Simulation summary

| formula | symmetry | case | method | remark | result |
|---|---|---|---|---|---|
| SnAgNa₂ | #194 | +1.5% uniaxial deformation along [0001] | DFT-PBE | - | near-Fermi-level density of states (DOS, window half-width ≈ 0.2 eV) 0.545 states/eV per atom; strain energy per atom 0.308 meV atom⁻¹; σ (uniaxial, tension positive) 0.369 GPa |
| RuNiSi4 | P4/mmm | - | DFT-PBEsol | without LO-TO splitting | highest-frequency Γ mode without LO–TO splitting 394 cm^-1 |
| Al₂GaAsSb₂ | #156 | (0001) in-plane biaxial strain of -2.25%, no out-of-plane cell relaxation | B3PW91 | - | calculated E_gap 1.24 eV |
| GaAl₂N₃ | #8 | - | DFT-PBEsol | - | orientationally averaged effective hole mass (harmonic average) 0.624 m_0 |